Calculated properties

scheelite-type ZnSrF4, Va_Sr / r2SCAN with HSE06 band edges / transition level above valence band (0/-1): 1.13 eV / transition level below conduction band (0/-1): 6.48 eV / transition level above valence band (-1/-2): 1.30 eV / transition level below conduction band (-1/-2): 6.30 eV